Ca3MnBr2Cl6 in C2/m by r2SCAN+U+rVV10 => net magnetic moment μ 0.4 μB/atom
CuAgZn2 in P4/mmm by r²SCAN => electric field gradient Vzz at Cu 1.33 ×10²¹ V/m², EFG asymmetry (Cu) 0.00, Cu quadrupolar coupling constant CQ (absolute value) 7.10 MHz, highest Cu NQR frequency 3.55 MHz, electric field gradient Vzz at Ag 0.71 ×10²¹ V/m², EFG asymmetry (Ag) 0.00